Simulation summary

perovskite (SrTiO3)_4 containing 1 substitutional Hf at Ti positions (cell relaxed at zero pressure) was studied in GGA-PBEsol (remark: not checked against measurements), where its ΔE_f w.r.t. 0.75 SrTiO3 + 0.25 SrHfO3 (both perovskite) equals 52.6 meV per formula unit.